First-principles data

Calculations on rhombohedral BiFeO3 (R3c) with PBEsol+DMFT yield a largest long-lived d-shell local moment in the paramagnetic state of 4.686 μB and a max. d-shell μ_inst of 4.715 μB.

With PBEsol+DMFT, we obtain for orthorhombic GaTiSi (Cmcm) (+2.4% biaxial strain in the (001) plane) a largest long-lived d-shell local moment in the paramagnetic state of 0.138 μB, a max. d-shell μ_inst of 1.638 μB and a mass enhancement m*/m of 1.132.

Calculations on orthorhombic RhW3 (Immm) with PBEsol+DMFT yield a largest long-lived d-shell local moment in the paramagnetic state of 0.111 μB, a max. d-shell μ_inst of 1.286 μB and a mass enhancement m*/m of 1.052.

With PBEsol+DMFT, we obtain for RuCoGa2 (C2/m) a largest long-lived d-shell local moment in the paramagnetic state of 0.196 μB, a max. d-shell μ_inst of 1.416 μB and a mass enhancement m*/m of 1.388.